First-principles data

- monoclinic Hf₂SnS₄Te₂ (Cm): rVV10 energy of formation -1.0 eV per atom
- tetragonal LaNiZn (P4/nmm): DFT-PBEsol energy of formation -0.3 eV per atom
- Ga2AlN2As (P3m1): DFT-r2SCAN energy of formation -0.4 eV per atom
- monoclinic KRb₃Pd₂O₄ (Cm): DFT-PBEsol energy of formation -1.0 eV per atom
- rhombohedral Ga₅P₄As (R3m): r²SCAN+SOC energy of formation -0.5 eV per atom
- hexagonal WTiMo₂S₈ (P6̄m2): rev-vdW-DF2 energy of formation -1.1 eV per atom
- monoclinic Rb₂TeS₂F₄ (C2/m): DFT-PBEsol energy of formation -1.7 eV per atom
- trigonal B₃PSb₂ (P3m1): DFT-r2SCAN energy of formation 0.2 eV per atom
- Ru2NiAl3 (P4/mmm): r²SCAN+rVV10 energy of formation -0.7 eV per atom
- Mg3WAs3 (Cmcm): DFT-PBEsol energy of formation 0.0 eV per atom
- Hf2Ta3NbC6 (P-3m1): SevenNet-l3i5 (machine-learned potential) energy of formation -0.8 eV per atom
- trigonal Ca₂SnS₃ (P3̄m1): DFT-PBEsol energy of formation -1.6 eV per atom
- rhombohedral SrCaCuGa (R3m): DFT-r2SCAN energy of formation -0.3 eV per atom
- TiTaCu2 (P-6m2): DFT-HSE06 energy of formation 0.3 eV per atom
- TiNb2CoIr2Al6 (Cmmm): SevenNet-l3i5 (machine-learned potential) (remark: doubtful: it relaxed to a cell whose proportions differ from the given one's by over 8%) energy of formation -0.5 eV per atom
- rhombohedral Cs₂Ge₂O₃ (R3̄m): DFT-HSE06 energy of formation -1.4 eV per atom
- tetragonal MgIn₂S₄ (magnesium thioindate) (I4̄): DFT-r2SCAN energy of formation -1.0 eV per atom
- Zr2RuCo3 (R-3m): DFT-PBEsol energy of formation -0.4 eV per atom
- rhombohedral In₃AlP₃Bi (R3m): PET-OMAD-S (machine-learned potential) energy of formation -0.1 eV per atom
- orthorhombic BeSiP₂ (Pna2₁): SevenNet-0 (machine-learned potential) energy of formation -0.4 eV per atom
- orthorhombic YSc₆AlN₈ (Cmmm): DFT-HSE06 energy of formation -1.9 eV per atom
- TiIn3 (I4/mmm): rMS-RPBEl energy of formation -0.1 eV per atom
- monoclinic ZnCdTe₂ (Cm): rSCAN (remark: doubtful: it includes the strain energy of another functional's geometry) energy of formation -0.5 eV per atom
- tetragonal Ta₄Rh₃Au (I4/mmm): DFT-HSE06 energy of formation -0.5 eV per atom
- tetragonal Ba₂AuAlO₄ (P4/mmm): LAK (remark: doubtful: it includes the strain energy of another functional's geometry) energy of formation -2.6 eV per atom
- tetragonal YScGa (P4/nmm): vdW-DF-cx energy of formation -0.5 eV per atom
- tetragonal Cs₂MgCdAs₂ (P4̄m2): DFT (LDA) (remark: doubtful: it includes the strain energy of another functional's geometry) energy of formation -0.6 eV per atom
- rhombohedral LiYSeTe (R3m): MS2 (remark: doubtful: it includes the strain energy of another functional's geometry) energy of formation -1.6 eV per atom
- rhombohedral MgCd₃S₂Se₂ (R3̄m): DFT-r2SCAN energy of formation -0.9 eV per atom
- rhombohedral SnWS₄ (R3m): HSE06+D3(BJ) energy of formation -0.5 eV per atom
- Ga2Al3PBi4 (R3m): DFT-r2SCAN energy of formation -0.1 eV per atom
- InGa3Al2P6 (Pmm2): DFT-r2SCAN energy of formation -0.6 eV per atom